Simulation summary

With r2SCAN+rVV10, we obtain for hydrogen adatom on a free-standing MoS2 monolayer (coverage 0.72 per nm²) a shortest bond from adsorbate H to surface S of 1.39 Å.